First-principles data

Calculations on MgRu3V2 (P-3m1) with r²SCAN+rVV10 yield a shear modulus of 121 GPa and a Young's modulus of 309 GPa.
With r2SCAN meta-GGA, we obtain for C8IrNb15 (Cm) a shear modulus of 117 GPa and a Young's modulus of 300 GPa.
With r2SCAN meta-GGA, we obtain for VAgAl (P4/nmm) a shear modulus of 67 GPa and a Young's modulus of 171 GPa.
With r2SCAN meta-GGA, we obtain for CrNi31 (I4/mmm) a shear modulus of 106 GPa and a Young's modulus of 274 GPa.